First-principles data

Mg₄Zn₃O₇ [R3̄m, No. 166]; HSEsol; calculated minimum direct band gap 4.154 eV
ZnAl₂SiN₄ [I4̄2m, No. 121], fixed ZnAl₂GeN₄ cell; DFT (LDA); calculated minimum direct band gap 3.459 eV
Zn3In3Si2TaO14 [P321]; DFT-HSE06; calculated minimum direct band gap 3.730 eV
MgCd₄S₃Se₂ [R3m, No. 160]; TASK; calculated minimum direct band gap 2.485 eV